[r2SCAN+rVV10] CrB-type CoTh: bulk modulus = 109 GPa
[r²SCAN] MoTa6PtLa8O32 (P1): bulk modulus = 137 GPa
[r²SCAN] Sc7Ti22TaW3N33 (P1): bulk modulus = 271 GPa
[r²SCAN] Os2ThP2 (P3221): bulk modulus = 201 GPa
[r²SCAN] CoScSb (F-43m): bulk modulus = 94 GPa
[r²SCAN] Ag2TeO4 (Fd-3m): bulk modulus = 86 GPa
[r²SCAN] Tl2Pt (P63/mmc): bulk modulus = 34 GPa
[r²SCAN] Pt3Co4 (Cmmm): bulk modulus = 228 GPa
[r2SCAN+rVV10] Tm2OS2 (P21/c): bulk modulus = 108 GPa
[r²SCAN] Co47Si23BH (Pm): bulk modulus = 228 GPa
[r²SCAN] IrFeSc4RbTe2 (P4/mmm): bulk modulus = 37 GPa
[r²SCAN] MoSb2O8 (P-1): bulk modulus = 108 GPa
[r2SCAN+rVV10] La5Bi3 (P63/mcm): bulk modulus = 55 GPa
[r²SCAN] WTl2O6 (Aea2): bulk modulus = 81 GPa
[r²SCAN] Fe4Zr3HfGe2Si2 (Pmm2): bulk modulus = 146 GPa
[r2SCAN+rVV10] Bi15AgO8F32 (P1): bulk modulus = 61 GPa
[r2SCAN+D4] GeSeS (C2/c): bulk modulus = 17 GPa
[r²SCAN] tricopper arsenide (Cu3As) (Cmcm): bulk modulus = 110 GPa
[r²SCAN] NaY2Al7C7 (P-6m2): bulk modulus = 130 GPa
[r2SCAN+rVV10] Cs2HgSnS4 (C2/m): bulk modulus = 14 GPa
[r²SCAN] Sc6Al4B9 (P-3m1): bulk modulus = 128 GPa
[r2SCAN+rVV10] CdI2-type rhodium ditelluride: bulk modulus = 59 GPa
[r²SCAN] Pb4InZr27Ba4 (P4/mmm): bulk modulus = 47 GPa
[r²SCAN] Sr21Sm2O24 (P2/m): bulk modulus = 93 GPa